DFT results

With PBEsol, we obtain for Y_Si in β-Si3N4 in P6_3/m (net charge -1 e) (remark: its small supercell probably lowers the symmetry) a nearest-neighbor Y–N distance (2 N atoms) of 2.10 Å, a force constant k of the Y–N stretch (2 nearest N atoms) of 14.7 eV/Å², an Y–N distance (3rd nearest N atom) of 2.10 Å, a k_stretch(Y–N) for the 3rd nearest N of 13.8 eV/Å², a d(Y–N) for the 4th nearest N atom of 2.12 Å and a bond-stretching force constant k between Y and its 4th closest N atom of 12.9 eV/Å².